[r²SCAN+rVV10] ReOF₃ (space group P4₂/mnm): interband ε2 (3 eV) = 0.45, interband ε2 (5 eV) = 1.9